HSE06 gives NaCa2ScS4 (Cmmm, #65) a calculated bandgap energy of 2.97 eV.